Computed values

When cubic PdMn7 (space group Fm-3m) (biaxially strained by -3% in the (001) plane) is calculated with HISS, the theoretical band-gap energy is 0.00 eV.
We ran optB88-vdW on triclinic ZnAlGaSe2STe (space group P1) and found that its theoretical band-gap energy is 1.60 eV.
We ran HSE06+D3(BJ) on trigonal Sn3SSe3Te2 (space group P3m1) and found that its theoretical band-gap energy is 0.00 eV.
When Ca2Cu3 (space group P-3m1) is calculated with HSE06, the theoretical band-gap energy is 0.00 eV.
We ran BEEF-vdW on rhombohedral PdAg2Sn4 (space group R-3m) and found that its theoretical band-gap energy is 0.00 eV.
We ran MS1 on rhombohedral NaLi2AsBr6 (space group R-3) and found that its theoretical band-gap energy is 3.40 eV.
We ran HSE06 on monoclinic Cu2CdSnSSe3 (space group Cm) (uniaxial strain ε = +1% along [010]) and found that its theoretical band-gap energy is 0.80 eV.
When rhombohedral Pb3GeSe4 (space group R-3m) is calculated with SOGGA11, the theoretical band-gap energy is 0.00 eV.
We ran PBEsol on zinc-blende AlP and found that its theoretical band-gap energy is 1.45 eV. Experimentally, it has a band gap of 2.45 eV (zincblende, 298 K, indirect).
We ran HSE06 on tetragonal Hf2FeCoAl8 (space group I4/mmm) and found that its theoretical band-gap energy is 0.00 eV.
When tetragonal BeS (space group P42/mnm) (biaxially strained by +4.5% in the (001) plane) is calculated with B3PW91, the theoretical band-gap energy is 4.83 eV. As measured, unstrained BeS (F-43m) has a band gap of 5.5 eV.
When fct FePt (uniaxial strain ε = +3% along [100]) is calculated with r²SCAN-L, the theoretical band-gap energy is 0.00 eV.
We ran WC on AlBAs2 (space group R3m) and found that its theoretical band-gap energy is 0.48 eV.
We ran HSE06 on K2S2O5 (space group P21/m) (-2.25% biaxial strain in the (001) plane) and found that its theoretical band-gap energy is 4.91 eV.
When 4H-ZnS (space group P63mc) (+2% uniaxial strain along [11-20], other dimensions held) is calculated with HSE12, the theoretical band-gap energy is 3.67 eV. Measurements on unstrained ZnS (4H, P63mc) find a band gap of 3.85 eV.
We ran HISS on tetragonal InAs (space group P4/nmm) and found that its theoretical band-gap energy is 0.00 eV. When InAs (cubic, F-43m) is measured, the band gap is 0.36 eV (300 K).
We ran HSE06 on monoclinic Cu2Ga2SeTe3 (space group C2) (under biaxial strain of -3.6% in the (001) plane, other dimensions fixed) and found that its theoretical band-gap energy is 1.55 eV.
When rhombohedral Mg2Zn3SSe4 (space group R3m) (under biaxial strain of +1.6% in the (10-10) plane, other dimensions fixed) is calculated with HSE06, the theoretical band-gap energy is 2.45 eV.
When orthorhombic Sc3Se2S (space group Immm) (uniaxial strain ε = +2% along [001]) is calculated with HSE06, the theoretical band-gap energy is 0.00 eV.
We ran PBEsol on orthorhombic TaNbAg3 (space group Cmcm) and found that its theoretical band-gap energy is 0.00 eV.
We ran HSE06 on Ta3MoRu4Au4 (space group Imm2) and found that its theoretical band-gap energy is 0.00 eV.
When rhombohedral Ga3Al2P3N2 (space group R3m) is calculated with PBEsol, the theoretical band-gap energy is 0.00 eV.
When rhombohedral MgZn3S2Se2 (space group R3m) (uniaxial strain ε = +1% along [0001]) is calculated with M06-HF, the theoretical band-gap energy is 7.67 eV.
We ran HSE06 on rhombohedral NaAlS2 (space group R-3m) and found that its theoretical band-gap energy is 3.55 eV.